Calculated properties

- MgHg2Te3 [Cc, monoclinic], at 300 K: r2SCAN+rVV10 cubic forces at classical thermal displacements percent of harmonic 27, four phonon percent of heat carrying phonons scattering 36
- BaZnMnSe3 [Cmcm, orthorhombic], at 300 K: r2SCAN+rVV10 cubic forces at classical thermal displacements percent of harmonic 23, four phonon percent of heat carrying phonons scattering 14, tunnelling percent of conductivity 16
- open-framework Si (Si24), at 300 K: r2SCAN cubic forces at classical thermal displacements percent of harmonic 15, four phonon percent of heat carrying phonons scattering 6, tunnelling percent of conductivity 0.00
- K2SiP2 [Ibam, orthorhombic], at 600 K: r2SCAN+rVV10 cubic forces at classical thermal displacements percent of harmonic 28, four phonon percent of heat carrying phonons scattering 18, tunnelling percent of conductivity 13
- Sr3Mo2N6 [Imm2, orthorhombic], at 300 K: r2SCAN cubic forces at classical thermal displacements percent of harmonic 14, four phonon percent of heat carrying phonons scattering 5, tunnelling percent of conductivity 4
- KSmHP3O10 [P-1, triclinic], at 300 K: r2SCAN cubic forces at classical thermal displacements percent of harmonic 13, four phonon percent of heat carrying phonons scattering 15, tunnelling percent of conductivity 23
- Mg2NiO4 [Imma, orthorhombic], at 600 K: r2SCAN+U cubic forces at classical thermal displacements percent of harmonic 20, four phonon percent of heat carrying phonons scattering 6, tunnelling percent of conductivity 5
- Ga4V2O9 [P-3c1], at 300 K: r2SCAN+U cubic forces at classical thermal displacements percent of harmonic 15, four phonon percent of heat carrying phonons scattering 5, tunnelling percent of conductivity 17